| Formula | Space group | Method | dip position in the reflection spectrum [nm] | Minimum reflectance of the dip [%] |
|---|---|---|---|---|
| tetragonal Ba₂CuSbO₆ | I4/mmm, #139 | r²SCAN | 440 | 6 |
| monoclinic Ca₈AgSn₂ | C2/m, #12 | r²SCAN | 480 | 45 |
| Y4Cu2AuSb8 | I-42m | r²SCAN | 720 | 47 |
| tetragonal MgPd₄Zn₂Sn | P4/mmm, #123 | r²SCAN | 460 | 36 |
| CsCl-type RhGa | - | r²SCAN | 640 | 42 |
| tetragonal Sc₂Ni₂Rh₄P | I4/mmm, #139 | r²SCAN | 420 | 47 |
| BaLa4Sb5 | Immm | r2SCAN+rVV10 | 540 | 29 |
| tetragonal CuAuGa₂Se₄ | I4̄2m, #121 | r²SCAN | 520 | 26 |